Simulation summary

When a Ge dangling bond with mixed back-bonding (two Si, one Ge) near SiO<sub>2</sub>-covered relaxed Si<sub>0.25</sub>Ge<sub>0.75</sub>(001) (1.4 Å into the Si0.25Ge0.75 from interface 1, total charge 0, reaction: Ge• + NH3 → Ge-NH2 + H) is calculated with HISS (remark: one path at one site in one model; the bonds that change differ from those named; the released atom ends up bonded, not free; an end point may not be fully relaxed; the path dips below its start; not checked against measurements), the initial-state energy relative to the isolated neutral dangling bond and gas-phase NH<sub>3</sub> is 0.36 eV.